* Ga₇P₅As₂ in R3m: GFN1-xTB (tight binding) volume 22.9 Å³/atom
* Zn2LaSi2 in P4/mmm: PET-OMAD-S (machine-learned potential) elastic constant C44 31.01 GPa, Poisson's ratio (Hill average) 0.301, longitudinal speed of sound in a polycrystal 4.715 km/s, transverse speed of sound in a polycrystal 2.515 km/s, elastic Debye temperature 319.3 K